{"compound": "BaCdAsF", "space_group": "P4/nmm", "system": "+3% uniaxial strain along [001]", "method": "DFT (LDA)", "computed minimum direct band gap [eV]": 0.966}
{"compound": "Ga7AlP8", "space_group": "P-4m2", "system": "(001) in-plane biaxial strain of -1.2%", "method": "r2SCAN+D3(BJ)", "computed minimum direct band gap [eV]": 1.864}
{"compound": "La2ScAlO6", "space_group": "P4/mmm", "method": "LAK", "computed minimum direct band gap [eV]": 3.502}
{"compound": "Sc3InO6", "space_group": "R3", "method": "GW (G₀W₀@PBEsol)", "computed minimum direct band gap [eV]": 5.276}
{"compound": "delafossite CuRhO2", "method": "WC", "computed minimum direct band gap [eV]": 0.951}
{"compound": "Cs2SnGeCl6", "space_group": "P4/mmm", "method": "DFT-PBEsol", "computed minimum direct band gap [eV]": 0.206}
{"compound": "NbVO5", "space_group": "Cm", "system": "under 16 GPa", "method": "B3LYP", "computed minimum direct band gap [eV]": 3.724}
{"compound": "LaCo3B4O12", "space_group": "R32", "method": "DFT-HSE06", "computed minimum direct band gap [eV]": 3.878}
{"compound": "SiGeN2F2", "space_group": "Cmmm", "system": "under 6 GPa", "method": "r2SCAN+D3(BJ)", "computed minimum direct band gap [eV]": 2.070}
{"compound": "Ag2TaNbO6", "space_group": "R3", "system": "(0001) in-plane biaxial strain of -1%", "method": "HSE06@PBE", "computed minimum direct band gap [eV]": 3.921}
{"compound": "GeSnO3", "space_group": "Pm-3m", "method": "B3LYP", "computed minimum direct band gap [eV]": 3.982}
{"compound": "PbSnF4", "space_group": "R-3m", "method": "MS2", "computed minimum direct band gap [eV]": 3.395, "observed": "PbSnF4 (fluorite, Fm-3m): band gap 3.5 eV (quenched to room temperature)"}